rev-vdW-DF2 gives HCOOH* on dmpd-precovered Ru(10-15) (1.2 dmpd/nm²) (1.69 nm² cell, dmpd: 2,4-dimethylpentadienyl) a smallest bond length between O of the adsorbate and Ru of the surface of 2.03 Å, a smallest bond length between C of the adsorbate and Ru of the surface of 2.13 Å, a max. O-C bond length (adsorbate) of 1.45 Å, an intramolecular C–H bond length of the adsorbed species of 1.10 Å and an intramolecular O–H bond length of the adsorbed species of 0.98 Å.